Simulation summary

orthorhombic Cr2EuB6 in Immm, orthorhombic
functional: PBE
modulus of rigidity: 175 GPa
modulus of elasticity in tension: 415 GPa

trigonal SnCs2F6 in P-3m1, trigonal
functional: r2SCAN+rVV10
modulus of rigidity: 15 GPa
modulus of elasticity in tension: 38 GPa

CaNiAs in P63/mmc
functional: r2SCAN
modulus of rigidity: 41 GPa
modulus of elasticity in tension: 106 GPa

hexagonal Al3Ni2CoTh3 in P-62m, hexagonal
functional: r2SCAN
modulus of rigidity: 43 GPa
modulus of elasticity in tension: 114 GPa

rhombohedral CrBO3 in R-3c, rhombohedral
functional: PBE
modulus of rigidity: 111 GPa
modulus of elasticity in tension: 280 GPa

tetragonal Al4Ga2LuGd in P4/mmm, tetragonal
functional: r2SCAN
modulus of rigidity: 60.4 GPa
modulus of elasticity in tension: 145 GPa

tetragonal PaPS in I4/mmm, tetragonal
functional: r2SCAN+rVV10
modulus of rigidity: 69 GPa
modulus of elasticity in tension: 174 GPa

monoclinic VAlBeO4 in C2/m, monoclinic
functional: PBE
modulus of rigidity: 111 GPa
modulus of elasticity in tension: 280 GPa

FeBe4Al in F-43m
functional: r2SCAN
modulus of rigidity: 151 GPa
modulus of elasticity in tension: 332 GPa

Rh2FeSi in I4/mmm
functional: r2SCAN
modulus of rigidity: 77 GPa
modulus of elasticity in tension: 208 GPa

cubic Ir4ScEu in F-43m, cubic
functional: r2SCAN
modulus of rigidity: 69 GPa
modulus of elasticity in tension: 185 GPa

rhombohedral AlPbO3 in R3, rhombohedral
functional: r2SCAN
modulus of rigidity: 84 GPa
modulus of elasticity in tension: 214 GPa

ScPtAuIn in F-43m
functional: PBE
modulus of rigidity: 27.6 GPa
modulus of elasticity in tension: 77 GPa

trigonal SnTlSbSe3 in P3m1, trigonal
functional: r2SCAN+rVV10
modulus of rigidity: 24 GPa
modulus of elasticity in tension: 61 GPa

zircon-type CrHoO4
functional: PBE
modulus of rigidity: 48 GPa
modulus of elasticity in tension: 127 GPa

orthorhombic NiTaB in Pnma, orthorhombic
functional: r2SCAN
modulus of rigidity: 186.7 GPa
modulus of elasticity in tension: 461 GPa

sulvanite-type NbCu3S4
functional: PBE
modulus of rigidity: 25 GPa
modulus of elasticity in tension: 62 GPa

YAu in Cmcm
functional: PBE
modulus of rigidity: 17.6 GPa
modulus of elasticity in tension: 49 GPa

hexagonal SnLu3Li3Ge2 in P-62m, hexagonal
functional: r2SCAN
modulus of rigidity: 54.4 GPa
modulus of elasticity in tension: 128 GPa

hexagonal NbSc2LiC2 in P6_3/mmc, hexagonal
functional: r2SCAN
modulus of rigidity: 36 GPa
modulus of elasticity in tension: 92 GPa

hexagonal Mo2Zr3Si3 in P6_3/mcm, hexagonal, no spin
functional: PBE
modulus of rigidity: 81 GPa
modulus of elasticity in tension: 208 GPa

monoclinic IrLu2O5 in C2/m, monoclinic
functional: r2SCAN
modulus of rigidity: 66 GPa
modulus of elasticity in tension: 176 GPa

trigonal ScLiCs2Cl6 in P-3m1, trigonal
functional: r2SCAN+rVV10
modulus of rigidity: 10.1 GPa
modulus of elasticity in tension: 26 GPa

antiperovskite TlSc3C
functional: r2SCAN
modulus of rigidity: 90.1 GPa
modulus of elasticity in tension: 210 GPa

CoMnO3(OH) in P21
functional: r2SCAN
modulus of rigidity: 146 GPa
modulus of elasticity in tension: 357 GPa

tetragonal Pd2RhNb in P4/mmm, tetragonal
functional: r2SCAN
modulus of rigidity: 111 GPa
modulus of elasticity in tension: 288 GPa

hexagonal Co6HfScB4 in P6/mmm, hexagonal
functional: r2SCAN
modulus of rigidity: 149 GPa
modulus of elasticity in tension: 371 GPa

hexagonal SnHf4B2Te in P-6m2, hexagonal
functional: r2SCAN
modulus of rigidity: 86 GPa
modulus of elasticity in tension: 211 GPa

Pt2NiAl in P4/mmm
functional: PBE
modulus of rigidity: 92.3 GPa
modulus of elasticity in tension: 241 GPa

B2 MgTm
functional: PBE
modulus of rigidity: 22 GPa
modulus of elasticity in tension: 57 GPa

orthorhombic GaWB in Cmcm, orthorhombic
functional: r2SCAN
modulus of rigidity: 143 GPa
modulus of elasticity in tension: 359 GPa

hexagonal CuCaSi in P6_3/mmc, hexagonal
functional: r2SCAN
modulus of rigidity: 33 GPa
modulus of elasticity in tension: 86 GPa